Calculated properties

Formula & Symmetry & Case & Functional & Remark & Result \\
\hline
Bi$_2$In$_2$As$_3$Br$_3$ & - & neutral As on the In site (next to 1 As and 5 Br) in a sheet, 20-atom supercell, referenced to the pure elements & MACE-MPA-0 (machine-learned potential) & doubtful: it includes the strain energy of another functional's geometry & defect formation energy 1.21 eV \\
ordered Ge$_{0.5}$Si$_{0.5}$C & R3m & (11$\bar{2}$0) surface plane, film thickness 9.5 Å & DFT-PBE & doubtful: it includes the strain energy of another functional's geometry & surface formation energy 1.73 J/m2 \\
ordered Zr$_{0.5}$Ti$_{0.5}$Br & P3m1 & freestanding sheet, 1 layer thick & DFT (LDA) & doubtful & work function φ 4.42 eV \\
hexagonal-diamond Ge & P63/mmc & (11-20) surface, 10.0 Å film, hydrogen-capped & DFT-HSE06 & - & computed VBM–CBM gap 1.72 eV \\
InGa2Al3As5P & Cm & - & DFT-PBEsol & - & formation energy from the elements -0.35 eV per atom \\
Hf$_2$VC$_3$ & C2/m & - & DFT-PBE & - & formation energy from the elements -0.71 eV per atom \\
Li$_8$P$_2$BrCl & P2/m & - & WC & - & computed maximum gap around the Fermi energy 0.682 eV; computed E$_{LUMO}$ − E$_{HOMO}$ 0.682 eV \\
Mn$_2$CoAuAl$_4$ & Pmmm & - & DFT-PBEsol & - & density of electronic states g(E) within roughly 0.4 eV on either side of the Fermi level 0.581 states/eV per atom; spin polarization near the Fermi level -27.80 %; max. atomic spin moment m$_s$ 2.282 Bohr magnetons \\
strontium disilicide & R$\bar{3}$m & - & vdW-DF-C09 & - & density of electronic states g(E) within roughly 0.4 eV on either side of the Fermi level 0.213 states/eV per atom \\
Ta2NbAl9 & C2/m & (100) surface, 8.5 Å film & WC & - & work function φ 3.97 eV \\
ordered PdGe$_{0.5}$Si$_{0.5}$ & Pmc2$_1$ & - & PBE+rVV10L & - & density of electronic states g(E) within roughly 0.2 eV on either side of the Fermi level 0.283 states/eV per atom \\
Ti$_3$CN$_2$ & Immm & (001) surface plane, film thickness 4.5 Å & DFT-PBEsol & - & density of electronic states g(E) within roughly 0.2 eV on either side of the Fermi level 0.323 states/eV per atom \\